DFT results

crystal & space group & system & method & ionization energy (IE) calculated with a semilocal XC functional [eV] & electron affinity (semilocal DFT) [eV] & observed \\
\hline
vacancy-ordered double perovskite Cs$_{2}$ZrBr$_{6}$ (111) & - & against: CdTe & r2SCAN+rVV10 & 6.50 & 3.42 & - \\
wurtzite-derived BeSiN$_{2}$ (010) & - & - & r2SCAN & 7.04 & 1.25 & - \\
SrHgP$_{2}$S$_{6}$ (0001) & P312, No. 149 & - & r2SCAN+rVV10 & 6.71 & 4.93 & - \\
InSnF$_{3}$ (110) & P2$_{1}$2$_{1}$2$_{1}$, No. 19 & against: Si & r2SCAN+rVV10 & 5.63 & 3.32 & - \\
BeGa2Te4 & I-4 & (102) surface, against: TiO2 & r2SCAN+rVV10 & 5.37 & 4.21 & - \\
alpha-MgCl$_{2}$ (11$\bar{2}$0) & - & - & r2SCAN+rVV10 & 7.81 & 1.45 & - \\
zinc-blende AlP & F-43m & (110) surface, against: water & r2SCAN+rVV10 & 5.94 & 4.13 & - \\
defect chalcopyrite HgGa2Se4 & I-4 & (100) surface & r2SCAN+rVV10 & 6.38 & 4.90 & - \\
Pb$_{2}$SnClF$_{5}$ (110) & P4mm, No. 99 & - & r2SCAN+rVV10 & 6.53 & 3.38 & - \\
Tl$_{3}$PaS$_{4}$ (100) & I$\bar{4}$3m, No. 217 & - & r2SCAN+rVV10 & 5.91 & 4.95 & - \\
tetragonal PCl$_{5}$ (100) & - & - & r2SCAN+rVV10 & 6.75 & 4.43 & - \\
defect chalcopyrite CdGa$_{2}$Se$_{4}$ (100) & - & - & r2SCAN+rVV10 & 6.71 & 4.68 & - \\
PbVO3Cl & Pca21 & (010) surface & r2SCAN+rVV10 & 7.59 & 5.66 & - \\
tetragonal BiOBr & P4/nmm & (001) surface & r2SCAN+rVV10 & 7.44 & 4.90 & BiOBr (P4/nmm): ionisation energy 5.94 eV (as-prepared powder, UPS) \\
BiHgO2Cl & C2/c & (010) surface & r2SCAN+rVV10 & 6.86 & 4.63 & - \\
LiNpO$_{4}$ (100) & Cmmm, No. 65 & - & r2SCAN+rVV10 & 7.27 & 6.10 & - \\